Simulation summary

compound	space group	functional	result
Cs$_2$WOCl$_5$	I4mm	r²SCAN	crystal density 3.965 g/cm^3; mean NN distance 2.524 Å; lattice parameter a 7.149 Å; c-axis lattice parameter 10.54 Å; mean Cs-site bond distance (CN = 12) 3.641 Å
Zn3In3As2PTe3	Cm	HSE06	crystal density 5.404 g/cm^3; mean NN distance 2.516 Å; lattice parameter a 7.453 Å; cell length b 12.91 Å; c-axis lattice parameter 7.477 Å; ∠(a, c) of the conventional cell 109.4 degrees
CsCu$_4$P$_3$	R$\bar{3}$m	r²SCAN	crystal density 5.377 g/cm^3; mean NN distance 2.433 Å; lattice parameter a 3.844 Å; c-axis lattice parameter 34.75 Å; mean Cs-site bond distance (CN = 6) 3.525 Å
SnZr$_3$	I4/mmm	r²SCAN	crystal density 7.215 g/cm^3; mean NN distance 3.075 Å; lattice parameter a 4.349 Å; c-axis lattice parameter 9.550 Å; mean Sn-site bond distance (CN = 12) 3.178 Å
Ti$_2$MoAl$_5$	Pmmm	r²SCAN	crystal density 4.372 g/cm^3; mean NN distance 2.722 Å; lattice parameter a 3.794 Å; cell length b 4.056 Å; c-axis lattice parameter 8.061 Å; mean Mo-site bond distance (CN = 12) 2.801 Å
HfTiNS	P6$_3$mc	r²SCAN	crystal density 8.481 g/cm^3; mean NN distance 2.273 Å; lattice parameter a 3.290 Å; c-axis lattice parameter 11.38 Å; mean N-site bond distance (CN = 6) 2.191 Å
Zr$_4$CoAg	P4/mmm	r²SCAN	crystal density 7.365 g/cm^3; mean NN distance 2.915 Å; lattice parameter a 3.225 Å; c-axis lattice parameter 11.52 Å; average distance from the Zr site to its first coordination shell 3.096 Å
Pb$_3$SiO$_8$	Cmmm	r²SCAN	crystal density 8.735 g/cm^3; mean NN distance 1.947 Å; lattice parameter a 6.746 Å; cell length b 6.755 Å; c-axis lattice parameter 6.487 Å; mean Pb-site bond distance (CN = 6) 2.170 Å